Computed values

| crystal | symmetry | functional | remark | net magnetic moment [μB/atom] |
|---|---|---|---|---|
| monoclinic Ag3TaF8 | C2/c | r²SCAN+rVV10 | - | 0.00 |
| MgPdCd2 | I4/mmm | r2SCAN | - | 0.00 |
| Y2Ge2O7 | C2/m | HSE06 | - | 0.00 |
| CaZr3ON3 | Pm-3m | r2SCAN | - | 0.00 |
| cubic Ni7MnO8 | Fm-3m | r²SCANh | - | 0.19 |
| Cs2AgAs | Cmcm | r²SCAN+rVV10 | - | 0.00 |
| orthorhombic Ta9W6TlIn2 | Cmcm | r2SCAN | - | 0.00 |
| monoclinic K3Sc3Po2Se4 | C2/m | r2SCAN | - | 0.00 |
| cubic TiPd2Zn | Fm-3m | r2SCAN | - | 0.00 |
| cubic HgF2 | Fm-3m | r2SCAN | - | 0.00 |
| monoclinic TiAl | C2/m | PBEsol | - | 0.00 |
| orthorhombic NaV2O4 | Pnma | r2SCAN | - | 0.43 |
| orthorhombic Hf2TiSi4SbSe | Amm2 | r2SCAN | - | 0.00 |
| triclinic Zr15GeO32 | P1 | r2SCAN | - | 0.00 |
| tetragonal In4SnBi2Te | P-42m | r²SCAN+rVV10 | - | 0.00 |
| orthorhombic PdS2O7 | Cmcm | r²SCAN+rVV10 | - | 0.00 |
| AuHf7O16 | P1 | r2SCAN | the magnetic order is undecided | 0.04 |
| rock-salt PbSe | Fm-3m | HSE06 | - | 0.00 |
| trigonal Sr3AlHfTaO9 | P3m1 | r2SCAN | - | 0.00 |
| monoclinic Hg2(S2)(SO4) | C2 | r²SCAN+rVV10 | - | 0.00 |
| KLiGe2O5 | P21/c | HSE06 | - | 0.00 |
| Ca2RuCl6 | C2/m | r2SCAN | - | 0.00 |
| orthorhombic Y5CuAgBi | Fmmm | PBEsol | - | 0.00 |
| monoclinic RbScAl4CTeSe5 | Cm | r2SCAN | - | 0.00 |